N transport along the Σ9 (221)[1-10] symmetric tilt GB in bcc Mo by DFT-r2SCAN (remark: this method missed its lab check) => energy of the substitutional N above the most stable state of N there 0.44 eV, energy of the interstitial N above the most stable state of N there 0.00 eV
N diffusion along the Σ11 (332)[1-10] symmetric tilt grain boundary in bcc Ta by DFT-r2SCAN (remark: this method missed its lab check) => energy of the substitutional N above the most stable state of N there 2.14 eV, energy of the interstitial N above the most stable state of N there 0.00 eV
nitrogen volume diffusion in crystalline fcc copper by RPBE (remark: the same calculation in r2SCAN missed its lab check) => energy of the substitutional N above the most stable state of N there 0.69 eV, energy of the interstitial N above the most stable state of N there 0.00 eV